At the revPBE+D3(BJ) level, the (112̄0) face of alpha-magnesium bismuthide (thickness t = 4.7 Å) shows a surface energy per unit area of 0.7 J m-2.

According to r2SCAN, the (001) surface of HfSe2 in P21/c (13.2 Å film) has a CBM depth below vacuum of 4.3 eV.

At the PET-OMat-S (machine-learned potential) level, a substitutional Cu impurity at the Pd site in tetragonal PtPdSi in I4̄m2 (1/8 substitution) shows a ΔE_sub of 1.0 eV.

According to r2SCAN, the (010) face of monoclinic W₂MoGeSi₅ in Cm (thickness t = 4.6 Å) has a workfunction of 4.6 eV.